Computed values

SrMgBiH (P4/nmm) by DFT-PBEsol → bulk modulus B<sub>0</sub> 36 GPa
LiHfIrSi (F-43m) by DFT-PBEsol → bulk modulus B<sub>0</sub> 176 GPa